First-principles data

| compound | space group | system | method | remark | result |
|---|---|---|---|---|---|
| beta-oxygen (O) | - | (0001)-plane biaxial strain: +1% | HSEsol | doubtful | hole eff. mass (directional harmonic avg.) 4.938 m_e |
| NaSrSbCl6 | P312 | - | BLYP | - | wavenumber of the lowest-lying optical phonon at the Brillouin zone centre (negative if imaginary) 10.59 cm⁻¹ |
| AuSr$_4$Zn$_3$ | Pmm2 | - | vdW-DF-C09 | - | formation energy -0.32 eV atom⁻¹ |
| Sc$_2$Se$_3$ | R$\bar{3}$ | - | r2SCAN meta-GGA | - | CBM effective mass 1.09 m_e |
| SnTe$_2$ | P2$_1$/c | - | MACE-MPA-0 (machine-learned potential) | doubtful: it includes the strain energy of another functional's geometry | formation energy -0.12 eV atom⁻¹ |
| AuPdSn4 | I-4m2 | - | r2SCAN meta-GGA | - | mass per unit volume 9.256 g/cm^3; mean NN distance 2.738 angstrom; lattice constant a 5.606 angstrom; unit-cell edge length c 8.885 angstrom; average of the 6 shortest interatomic distances from the Pd site 2.808 angstrom |
| CuNi2IO6 | R3 | - | HSE06 hybrid DFT | doubtful | theoretical band gap E$_g$ 0.00 eV |
| Au2CuIn | P4/mmm | - | DFT (PBEsol) | - | average DOS within approximately ±0.2 eV of the Fermi level 0.291 states/eV per atom; average electron speed at the Fermi level 11.63 10⁵ m/s |